Calculated properties

Formula & Space group & Case & Method & Remark & Substitution energy [eV] \\
\hline
Ta$_{15}$W intermetallic & Pm$\bar{3}$m & vanadium dopant on a Ta site (site 1 of 4), 1 in every 30 substituted & r2SCAN meta-GGA & - & 0.3 \\
La$_{3}$NOS$_{2}$ & C2/m & $\mathrm{Cl_{S}}$ (6-fold site), 1 in every 8 substituted & HSE06 hybrid DFT & doubtful: it includes the strain energy of another functional's geometry & 0.7 \\